First-principles data

crystal, space group, system, theory, remark, result
CoSi (cobalt monosilicide), "P2_13, no. 198", "oxygen atoms inserted at random interstitial positions, 6.2 per 100 lattice sites, begun with parallel moments, atoms at rest, averaged over directions", r2SCAN + Kubo-Greenwood on PBEsol geometries, "not checked against measurements; unreliable and perhaps mostly an artifact, as the method gives even the perfect crystal a sizable resistivity; the host has few or slow carriers, so it may be off severalfold; this functional tends to overestimate metals' moments", residual electrical resistivity of the up-spin subband alone (initial moments taken as spin up) 860 micro-ohm cm; single-spin-channel residual resistivity ρ_0 (spin antiparallel to the initial magnetisation) 1500 micro-ohm cm
amorphous phase of Ni3Al, -, "melt-quenched, begun with parallel moments, atoms at rest", PBEsol + Kubo-Greenwood, this method missed its lab check on glasses; a learned potential made the glass, "residual resistivity of one spin channel alone, spin parallel to the starting moments 160 micro-ohm cm; spin-channel residual resistivity, antiparallel to the starting moments 160 micro-ohm cm"